Computed values

crystal  symmetry  system  functional  remark  result
HgPb5Te6(010) slab  C2/m  d_slab = 13.5 Å  PBEsol  -  ionization energy 4.56 eV
Zn3MgTe4  -  (11-20)-oriented film, about 11 Å thick, with oxygen in place of the outermost tellurium  HISS  -  computed VBM–CBM gap 3.04 eV
Pt2Mo2NbSi6  Cm  -  PET-OMAD-S (machine-learned potential)  -  arithmetic mean of the Voigt and Reuss shear moduli 74.03 GPa; E_VRH 196.8 GPa; Poisson's ratio (Voigt–Reuss–Hill average) 0.329; polycrystalline longitudinal sound velocity 5.702 km/s; transverse acoustic velocity v_T in polycrystalline form 2.877 km/s; Θ_D (elastic) 396.2 K
In4SnMnS8  R3m  neutral vacant S site (next to 3 In and 1 Sn), simulation box of 28 atoms  HSE12  not the ground state  largest single-site spin moment (m_max) 4.323 μ_B